1. amorphous indium-gallium oxide (1:1 In:Ga), O vacancy holding one H (charge 0; as H on metal; the missing O was bonded to 3 In and 1 Ga; nearest metals Ga at 2.1 Å, In at 2.5 Å, In at 2.7 Å, In at 3.2 Å and In at 3.2 Å): HSE06 (remark: not checked against measurements; a learned potential made the glass) energy relative to the average of the states with one more and one fewer electron (positive means this form is never stable) 0.99 eV
2. ordered AlSb₀.₅As₀.₅ (P4̄m2, tetragonal), Fe at an interstitial site, chemically ordered alloy: r2SCAN+rVV10 QTAIM charge of the Fe atom with the defect in the +1 charge state 0.30 e, QTAIM charge of the Fe atom with the defect in the 0 charge state -0.02 e
3. h-boron nitride (P6₃/mmc, hexagonal), C at the N position complexed with the B vacancy, at the measured lattice, charge -1, spin 1/2, about C1 symmetry, nucleus: B with 3 N at 1.42 to 1.47 Å, 2.4 Å from the atom with the most spin: r2SCAN on HSE06 geometries (remark: a lower, rearranged state exists; in a test radical the isotropic part was over 25% off the all-electron value) isotropic ¹¹B hyperfine coupling constant 1.51 MHz, ¹¹B anisotropic hyperfine constant b (A∥ = a + 2b) 1.65 MHz
4. amorphous InGaZnO4 (cooled at 270 K/ps), O atom (neighbours Ga at 1.84 Å (which has 4 O), In at 2.12 Å (4 O), In at 2.16 Å (5 O)), defect-free, quenched sample 7, 1 eV broadening, energy scale calibrated to ZnO's measured peak: r2SCAN with a full core hole (remark: not checked against measurements; a learned potential made the glass) O K-edge XANES peak height (absolute cross section, peak 1 of 4) 1.08 Mb, O K-edge absorption cross section at the 2nd of 4 peaks 0.90 Mb, O K-edge XAS peak height (absolute cross section, 3rd of 4 peaks) 0.44 Mb, photoabsorption cross-section σ at O K-edge peak 4 of 4 0.40 Mb
5. hafnium dioxide (Pca2₁, orthorhombic), F at the O position complexed with Zr at the Hf position, ground-state configuration in each charge state: HSE06 (remark: not checked against measurements) Ω_rel at q = 0 3.5 Å^3
6. TiN(111)/o-Hf₀.₅Zr₀.₅O₂/TiN(111) heterostructure with extra O at an areal density of 5.6 nm⁻², N atom (bonded to 5 Ti at 2.05 to 2.16 Å and 1 La at 2.42 Å; bonded to the added La; 1.1 Å into the electrode from the electrode's outer plane that the polarization points towards) at La on Ti's site (0.3 Å outside the electrode's outer plane that the polarization points towards) in a stack: PBEsol ΔSCF on r2SCAN geometries (remark: atoms' shifts narrowly missed their lab check; one small model of the interface; the oxide has a head-to-head domain wall) change in the same atom's N 1s binding energy on introducing the defect -0.51 eV, N 1s chemical shift due to initial-state effects, relative to the same atom in the defect-free system -0.42 eV, N 1s ΔBE, final-state part (with defect minus without, same atom) -0.09 eV
7. α-aluminium oxide (R3̄c, rhombohedral), C at the O position complexed with Cu at an interstitial site, charge +1, spin 1, about C1 symmetry, nucleus: Al with 5 O at 1.84 to 2.04 Å and 1 C at 2.02 Å, 2.02 Å from the atom with the most spin: HSE06 (remark: the isotropic part lacks core polarization) a_iso(²⁷Al) 16.4 MHz, b(²⁷Al) = (A∥ − A_iso)/2 2.86 MHz
8. WO₂(C₃H₃O₄)₂(OH)⁻ (aq), distorted octahedral, singlet, ligand bound by 3 carboxyl O, protonated at carboxyl O ×2; ligand, in any protonation state: malonate: ωB97M-V/SMD//B3LYP-D4 with no outer waters partial charge on W from IAO population analysis 2.04 e, mean intrinsic atomic orbital charge per malonate ligand -0.58 e, IAO charge on the hydroxide ligand -0.43 e, mean q_IAO per oxo ligand -0.72 e, IAO partial charge of the most positively charged hydrogen atom 0.443 e
9. isolated TiO₂(101) slab of 4 cation layers cleaved from bulk anatase (I41/amd), 2×1 lateral cell, per face 1 × 3 O taken out and 1 × 2 N put in their place, per 39 Å² cell: LDA on r2SCAN+rVV10 geometries (remark: not checked against measurements; these methods wrongly put other TiO2 phases below rutile) ΔEf with respect to the bulk rutile (P42/mnm) phase and free NH₃ and H₂O at 0 K 824.1 meV per cation, energy of the parent bulk crystal relative to bulk rutile (P42/mnm) -35.8 meV per cation
10. gaseous SiMe(NMe2)3, name: tris(dimethylamino)(methyl)silane: binary-encounter-Bethe (BEB) theory on G0W0 levels//ωB97X-D3(BJ) (remark: not checked against measurements) total electron ionization cross section at 70 eV 32.7 Å², total electron ionization cross section at 100 eV 31.6 Å², total electron ionization cross section at 200 eV 24.9 Å², total electron ionization cross section at 500 eV 14.5 Å², total electron ionization cross section at 1000 eV 8.73 Å²
11. pristine RuAl(110), ordered monolayer of the sulfonic acid C6H6O3S (R-SO3H → RSO3* + ½ H2, R = phenyl), surface density 3.99 molecules per nm², 2 in each cell: optB88-vdW on rev-vdW-DF2 geometries (remark: not checked against measurements; r2SCAN+rVV10's magnetism here may be an artefact; noisy by about 0.05 eV) surface work function prior to functionalisation 4.92 eV
12. single In adatom on F-terminated Si(111) (one F per surface Si atom): transition-state theory on r2SCAN+rVV10 (remark: this method missed its lab check on barriers; may depend on the cell and k-mesh; an idealized termination; only a scale, as the barrier is under 3 kT) k_hop per path along the easiest direction (T = 250 °C) 9e+10 s⁻¹, k_hop per path along the easiest direction (T = 400 °C) 1.6e+11 s⁻¹
13. bixbyite indium sesquioxide, Hf at the In position complexed with the O vacancy, In sublattice position coordinated by 6 O atoms, mean separation 2.19 Å, total spin magnetization 1 μB (charge state +2), 0 μB (charge state +1): r2SCAN + one-dimensional multiphonon theory with HSE06 coupling (remark: the pair isn't bound at some charges; from an extrapolated curve; near or past the s-wave limit, so it only shows fast capture; such values missed their lab check badly, and real capture can be far faster) direct non-radiative multiphonon capture cross-section for electrons at 300 K, defect initially in charge state +2 2.9e-13 cm²
14. reactant-side complex (gas-phase protolysis, MoI₄ + HCOOH → Mo(HCOO)I₃ + HI), on the triplet surface: PBE0-D3(BJ)//ωB97X-D3(BJ) (remark: not checked against measurements) relative enthalpy at 298 K (vs. separated reactants) -45.8 kJ/mol
15. gallium(III) phosphide, Pt at an interstitial site: HSE06 (remark: a lower state may be missing; spin-orbit coupling matters here, and is left out; less sure for a partly filled d or f shell; this method missed its lab check) charge-state transition level (+/0) referenced to the VBM 0.38 eV, charge-state transition level (+/0) under the CBM 1.88 eV
16. (011̄2) InF₃, reaction In(DME)* + 3 F* → In vacancy + InF3(DME)(g) (DME = 1,2-dimethoxyethane) at a top In atom (originally bonded to 6 F), A = 1.17 nm² per surface cell: HSE06-D3(BJ)//r2SCAN+rVV10 (remark: not checked against measurements) energy required for desorption of the etch product 4.42 eV
17. 2H-MoS2 (P63/mmc) with N on 1.56% of the S sites (5.8×10²⁰ cm⁻³), bulk layered crystal, periodic array of neutral dopants, at the undoped r2SCAN+rVV10 lattice, no spin-orbit coupling: TASK on r2SCAN+rVV10 geometries (remark: not checked against measurements) εv − εF 0.243 eV, Fermi level position below the conduction band minimum 1.369 eV
18. CH₃OH* → CH₃O* + H* on ethylbenzene-precovered Ru(101̄5) (1.8 molecules/nm²), 1.69 nm² cell, PhEt: ethylbenzene: harmonic transition-state theory on rev-vdW-DF2 (remark: this method missed its lab check on clean surfaces' barriers; any barrier to entering the layer is left out) log₁₀ of the reaction probability per gas-surface collision at 300 °C, without blocking by the layer -0.2
19. amorphous In-Ga-Zn oxide (In:Ga:Zn = 2:3:1), O atom (bonded to 1 In, 1 Ga and 1 Zn; 3.25 Å from the defect) at an O vacancy with one H 2.6 Å away (charge -1; as H on metal; the missing O was bonded to 3 In; the metals nearest to the vacant site are In at 1.5 Å, In at 2.0 Å, In at 2.3 Å, Ga at 3.1 Å and Zn at 3.2 Å): r²SCAN (remark: not checked against measurements; a learned potential made the glass; metals trap two of the electrons, and in HSE06 such forms are almost never as stable as charge +1; without the cell's charged background, about 0.2 eV higher per unit of positive charge; with the core hole its sign may differ) initial-state O 1s core-level shift (CLS) from the mean O binding energy in the defect-free film -0.06 eV, initial-state chemical shift of the O 1s XPS binding energy from the same atom's defect-free value 0.09 eV
20. amorphous In-Ga oxide (In:Ga = 1:5), Ga atom (bonded to 5 O; 3.68 Å from the defect) at an O vacancy holding one H (charge -1; as H on metal; the missing O was bonded to 3 Ga; nearest metals Ga at 1.8 Å, Ga at 1.8 Å, Ga at 2.0 Å, Ga at 3.3 Å and Ga at 3.6 Å): HSE06 on r2SCAN geometries (remark: such values missed their lab check; a learned potential made the glass; metals trap two of the electrons, and in HSE06 such forms are almost never as stable as charge +1) ⁷¹Ga NMR quadrupolar coupling parameter C_Q -14.0 MHz
21. reaction CoCp(CO)* → Co(CO)* + (Cp)* on Co/Si-terminated CoSi2(110): optB88-vdW//rev-vdW-DF2 (remark: this method puts whole depositions too far uphill) ΔE of reaction with adsorbates at infinite separation -0.63 eV
22. SiO₂(101) (α-cristobalite, 4.9 single silanols/nm²), band of the Si-O stretch of OH bonded to Hf and Si (one mode per cell) at the reacting site after the step O-HfCl2(OH)* + H2O → O-HfCl(OH)2* + HCl (earlier: HfCl4 binds at O-H and loses Cl as HCl, then H2O replaces the grafted group's Cl with OH, releasing HCl), A_cell = 1.6 nm²: rev-vdW-DF2 (remark: such values missed their lab check in r2SCAN+rVV10; the product may have lower forms) harmonic wavenumber 811 cm⁻¹
23. 4H-carborundum (P6₃mc, hexagonal), Mg at the Si position complexed with P at the C position, 4H polytype, charge +2, spin 3/2, on the quasi-cubic site of C and the quasi-cubic site of Si, about C3v symmetry, nucleus: Si with 4 C at 1.85 to 1.93 Å, 1.89 Å from the atom with the most spin, mean of 3 alike: r2SCAN on HSE06 geometries (remark: the isotropic part lacks core polarization) ²⁹Si Fermi contact term 8.13 MHz, anisotropic ²⁹Si hyperfine constant b (A∥ = a + 2b) -0.74 MHz
24. tungsten monocarbide (P6̄m2, hexagonal), WC prototype, isotropic in-plane tensile strain in (101̄0), out-of-plane dimension relaxed: r²SCAN (remark: past the first instability in r2SCAN) ΔV/V0 at 12% biaxial strain 18.8 %, ΔV/V0 at 14% biaxial strain 22.0 %, ΔV/V0 at 16% biaxial strain 25.1 %, ΔV/V0 at 17% biaxial strain 26.6 %, ΔV/V0 at 18% biaxial strain 27.4 %
25. free-standing α-Ga₂O₃(101̄0) slab (corundum, R3̄c) with 9 cation layers, indexing cell: 5.0 × 5.0 × 13.4 Å, adsorbates: none: r2SCAN+rVV10 (remark: not checked against measurements; the k-mesh can miss a band edge) depth of the bulk conduction band minimum below the mean vacuum level of the two faces 4.33 eV
26. a-InGaZnO (In:Ga:Zn = 5:1:6), In atom (neighbours O at 2.14, 2.18, 2.19 and 2.21 Å; H at 1.88 Å; nearest metal In at 3.10 Å; 1.88 Å from the defect) at an O vacancy with one H 3.5 Å away (charge 0; as H on metal; the missing O was bonded to 3 In; the metals nearest to the vacant site are In at 2.0 Å, In at 2.3 Å, In at 2.5 Å, In at 2.8 Å and Zn at 3.4 Å): HSE06 on r2SCAN geometries (remark: not checked against measurements; a learned potential made the glass; it may ionize in a larger cell; this method's Ga and In couplings were 30 to 70% too small in two measured radicals; the isotropic part lacks core polarization; this form is never the stable one in HSE06) ¹¹⁵In isotropic hyperfine coupling constant 154 MHz, principal value of A(¹¹⁵In) with the smallest magnitude 143 MHz, principal ¹¹⁵In hyperfine coupling constant of intermediate magnitude 144 MHz, principal value of A(¹¹⁵In) with the largest magnitude 175 MHz
27. hexagonal ZnO (P63mc) with Ge substituting for 6.25% of the Zn atoms (2.6×10²¹ cm⁻³), periodic neutral dopants, r2SCAN lattice of the undoped material, dopant site symmetry m, SOC not included: TASK on r2SCAN geometries (remark: not checked against measurements) computed Eg (undoped host) 2.068 eV, computed lowest unoccupied minus highest occupied band energy in the doped supercell over the k-point set 1.945 eV
28. clean GaN:Si (101̄0) (one Si on the closest like outermost-layer site not bonded to the site of interest), reaction Ga(CH3)3(g) → Ga(CH3)2* + CH3* (dissociative adsorption; Ga(CH3)2 goes to the N atom and CH3 to the Ga atom) at two bonded surface atoms (bare Ga and bare N), lateral cell area of 1.32 nm²: rev-vdW-DF2//r2SCAN+rVV10 (remark: not checked against measurements) reaction energy ΔE, separated reactants → product -2.33 eV
29. magnesia, Ga at the Mg position complexed with N at the O position, charge -1, spin 1/2, about C4v symmetry, nucleus: Mg with 6 O at 2.02 to 2.11 Å, 4.24 Å from the atom with the most spin, mean of 4 alike: HSE06 (remark: this charge is never the stable one; the isotropic part lacks core polarization) ²⁵Mg principal hyperfine coupling constant of smallest magnitude -6.23 MHz, intermediate-magnitude principal value of the ²⁵Mg hyperfine tensor -6.24 MHz, ²⁵Mg principal hyperfine coupling constant of largest magnitude -7.06 MHz
30. amorphous indium-zinc oxide (1:3 In:Zn), O atom (bonded to 1 In and 3 Zn; 3.00 Å from the defect) at interstitial H (charge -1; as H on metal; nearest metals Zn at 1.6 Å, Zn at 1.7 Å, Zn at 2.8 Å, Zn at 3.1 Å and Zn at 3.2 Å): r²SCAN (remark: such values missed their lab check; a learned potential made the glass; usually not the lowest form at this charge; includes a lasting rearrangement of the glass) oxygen-17 quadrupolar coupling C_Q 1.21 MHz, electric-field-gradient (EFG) asymmetry η 0.51
31. O_i in a-In-Ga-Zn-O (In:Ga:Zn = 2:1:3): HSE06 (relaxed in HSE06) (remark: a learned potential made the glass; not checked against measurements; it may sooner change its charge at some sites; a lower hop is often missed; the sites that gave a value needn't be typical) standard deviation over sites of the lowest single-hop barrier (charge -2, the spare oxide ion moves on) 0.48 eV
32. gaseous MoO(OMe), name: methoxooxomolybdenum: binary-encounter-Bethe (BEB) theory on G0W0 levels//ωB97X-D3(BJ) (remark: not checked against measurements) total electron-impact ionization cross section at the peak 11.8 Å², position of the maximum in the electron ionisation cross-section 80 eV